Relaxed structures from a DFT study of the recoil ejection of AlCl from the surface of initially bare Al(111), then modified (added Cl: 1.2 per nm²)

They can include metastable forms, forms that only their symmetry keeps from distorting, and reference structures, such as a clean host or a free molecule. Many lattices were held, and may come from another functional. Learned potentials proposed many of the starting structures, and made any amorphous part.

A slab (60 Al and 1 Cl atoms), relaxed in r2SCAN with the first 24 atoms held:
61
Lattice="9.7696 0 0 -4.8848 8.4608 0 0 0 25.8" pbc="T T F"
Al 3.256 0 2
Al 8.141 0 2
Al 0.814 1.41 2
Al 5.699 1.41 2
Al -1.628 2.82 2
Al 3.256 2.82 2
Al 0.814 4.23 2
Al 5.699 4.23 2
Al -1.628 5.641 2
Al 3.256 5.641 2
Al -4.071 7.051 2
Al 0.814 7.051 2
Al 1.628 0 4.303
Al 6.513 0 4.303
Al -0.814 1.41 4.303
Al 4.071 1.41 4.303
Al 1.628 2.82 4.303
Al 6.513 2.82 4.303
Al -0.814 4.23 4.303
Al 4.071 4.23 4.303
Al -3.256 5.641 4.303
Al 1.628 5.641 4.303
Al -0.814 7.051 4.303
Al 4.071 7.051 4.303
Al 2.432 1.408 6.674
Al 7.325 1.404 6.663
Al -0.003 2.816 6.67
Al 4.881 2.814 6.662
Al 2.438 4.23 6.668
Al 7.329 4.22 6.674
Al 0.002 5.637 6.668
Al 4.881 5.633 6.662
Al -2.446 7.044 6.662
Al 2.44 7.047 6.679
Al -0.004 8.454 6.662
Al 4.88 8.456 6.663
Al 5.684 1.394 9.017
Al 3.245 2.808 9.026
Al 0.809 4.223 9.036
Al 5.695 4.21 9.02
Al -1.634 5.626 9.026
Al 3.253 5.636 9.032
Al 0.812 7.045 9.032
Al 5.691 7.03 9.015
Al -1.644 8.447 9.019
Al 8.146 0.01 9.065
Al 0.784 1.404 9.067
Al 8.15 2.791 9.068
Al 4.065 1.406 11.37
Al 1.633 2.828 11.376
Al 6.495 2.816 11.356
Al -0.811 4.238 11.376
Al 4.072 4.227 11.38
Al 1.627 5.64 11.389
Al 6.512 5.633 11.37
Al 4.075 7.037 11.369
Al -0.818 7.051 11.38
Al -3.251 8.442 11.353
Al 1.615 8.459 11.369
Al -0.813 1.411 11.772
Cl 8.952 1.391 13.954
